Q: What does dielectric-dependent PBE0 give for amorphous SiO2 on Ge (remark: a learned potential made the glass; this method failed its lab check)?
A: The calculated insulator gap is 9.830 eV.

Task: estimate the dielectric-dependent PBE0 result for amorphous HfZnO3 on 4H-SiC (remark: a learned potential made the glass).
Answer: calculated insulator gap 5.010 eV

Q: What does dielectric-dependent PBE0 give for gallium nitride covered by a-Hf₀.₇Ti₀.₃O₂ (remark: a learned potential made the glass)?
A: The calculated insulator gap is 5.291 eV.

Task: estimate the dielectric-dependent PBE0 result for 4H-SiC covered by a-BO₀.₃₃N₀.₇₈ (remark: a learned potential made the glass).
Answer: calculated insulator gap 6.172 eV

Q: What does dielectric-dependent PBE0 give for gallium nitride covered by a-Nd₀.₆Ti₀.₄O₁.₇ (remark: a learned potential made the glass; 4f levels left out)?
A: The calculated insulator gap is 5.193 eV.

Q: What does dielectric-dependent PBE0 give for tungsten disulfide monolayer covered by a-Ge₀.₆Al₀.₄O₁.₁N₀.₄₇ (remark: a learned potential made the glass; this method failed its lab check)?
A: The calculated insulator gap is 5.122 eV.

Q: What does dielectric-dependent PBE0 give for amorphous Er0.5Sc0.5O0.91N0.39 on GaAs (remark: a learned potential made the glass; this method failed its lab check; 4f levels left out)?
A: The calculated insulator gap is 3.735 eV.

Task: estimate the dielectric-dependent PBE0 result for silicon covered by a-AlO₁.₀₉N₀.₂₇ (remark: a learned potential made the glass; this method failed its lab check).
Answer: calculated insulator gap 5.922 eV

Task: estimate the dielectric-dependent PBE0 result for amorphous Ta0.9Zr0.1O2.45 on GaP (remark: a learned potential made the glass; this method failed its lab check).
Answer: calculated insulator gap 5.624 eV

Q: What does dielectric-dependent PBE0 give for amorphous La0.5Y0.5O0.91N0.39 on GaN (remark: a learned potential made the glass)?
A: The calculated insulator gap is 3.158 eV.

Q: What does dielectric-dependent PBE0 give for amorphous BeO on Si (remark: a learned potential made the glass; this method failed its lab check)?
A: The calculated insulator gap is 8.335 eV.

Q: What does dielectric-dependent PBE0 give for gallium nitride covered by a-Ta₀.₇Zr₀.₃O₂.₃₅ (remark: a learned potential made the glass)?
A: The calculated insulator gap is 5.540 eV.